Computed values

Calculations on CsKPbF₆ (space group P3m1) with vdW-DF-C09 (remark: doubtful: the cell is unstable against strain in DFT) yield an incompressibility of 33 GPa. With r²SCAN, we obtain for LaCoSb₂ (space group P4/nmm) a N(E) within ~0.2 eV of EF of 0.538 states/eV per atom, a DOS spin polarization near EF of -28.50 % and a maximum site-projected spin moment of 1.319 μ_B. Calculations on HfMoGe2 (space group R-3m) with r²SCAN yield a ρ0λ within the basal plane of 16.42 10⁻¹⁶ Ω m² and a ρ0λ along c of 32.64 10⁻¹⁶ Ω m². Calculations on WMnFeAl (space group F-43m) (+2% biaxial strain in the (001) plane, other dimensions held) with GGA-PBEsol yield a min. optical phonon freq. at Γ (imag. as negative) of 164.4 1/cm. With WC, we obtain for RhCuAl₂ (space group P4/mmm) a N(E) within ~0.2 eV of EF of 0.356 states/eV per atom and an average vF of 7.114 10⁵ m/s. With OFR2, we obtain for Sr2Au (space group Fm-3m) a calculated energy band gap of 0.00 eV. Calculations on As2OS2 (space group P4/nmm) with rVV10 (remark: doubtful: the gap is so narrow that the bands may be inverted) yield a direction-averaged hole mass mh (harmonic mean) of 0.082 m_e. With r²SCAN, we obtain for NaLuO2 (space group P63/mmc) (-2% uniaxial strain along [1-100]) an energy difference ΔE with respect to the unstrained lattice of 3.915 meV atom⁻¹ and a σ (uniaxial, tension positive) of -4.747 GPa. With PET-OMAD-S (machine-learned potential), we obtain for MgPt₆Cu (space group Fm3̄m) an atomic volume of 14.5 Å³/atom. With GGA-PBEsol, we obtain for Mo2VRh (space group P4/mmm) an incompressibility of 260 GPa. With r²SCAN, we obtain for Cs₄ZnP₂ (space group R3̄m) a cell length a of 6.175 Å, a c of 27.47 Å, a crystallographic density Dx of 3.619 g/cm3, a mean nearest-neighbor separation of 3.012 Å, a d_min(Cs–first shell) of 3.534 Å and a largest Cs–ligand distance in the first coordination shell of 3.770 Å. Calculations on HfTaTi₂N₄ (space group I4/mmm) with HSE06 yield a calculated energy band gap of 0.00 eV. With HSE06, we obtain for MgLa₂Y (space group I4̄m2) an E_f of 0.02 eV per atom. With HSE06, we obtain for TlInSeBr₆ (space group I4̄) a calculated energy band gap of 2.21 eV. Calculations on Rb₂K₂BeAsP (space group R3m) (-1% uniaxial strain parallel to [112̄0]) with r²SCAN yield an εs of 7.8. With GGA-PBEsol, we obtain for Cd2BeZnS3Se (space group Pm) an E_f of -0.70 eV per atom.